First-principles data

The band of the bend of CH bonded to two C (the 7th highest in wavenumber of 9 such; one mode per cell) at the reacting site after the step OH* + aniline → NHPh* + H2O on hydroxylated monoclinic HfO2(-111), with 2.3 terminal OH and 2.3 bridging OH per nm² (1.3 nm² cell) was studied in r2SCAN+rVV10 (remark: not checked against measurements; the product may have lower forms), where its infrared intensity per cell for polarization perpendicular to the surface equals 2.2 km/mol.
The band of the antisymmetric N-H stretch of weakly hydrogen-bonded NH2 bonded to Si (one mode per cell) at the reacting site before the step N-H* + SiMe3(NMe2) → N-SiMe3* + HNMe2 on α-cristobalite SiO2(101) with 4.9 NH2 per nm² (1.6 nm² cell) was studied in r2SCAN+rVV10 (remark: not checked against measurements; one of several forms of this termination), where its infrared intensity per cell for polarization perpendicular to the surface equals 6.2 km/mol.